crystal & symmetry & system & theory & substitution energy [eV] \\
\hline
LaNi3Cu2 & P6/mmm & Co substituting for Cu, 1 in 12 & PET-OMat-S (machine-learned potential) & 0.3 \\